formula & symmetry & system & functional & result \\
\hline
Y3Zn & P4/mmm, No. 123 & substitutional cadmium impurity at the zinc site (Cd_{Zn}), 1 in every 8 substituted & HISS & DOS within ~0.4 eV of E_F 0.924 states/eV per atom \\
Ga2AlBAs4 & R3m & (11-20) surface, 9.6 Å film & r2SCAN+D4 & E_surf 0.7 J m-2 \\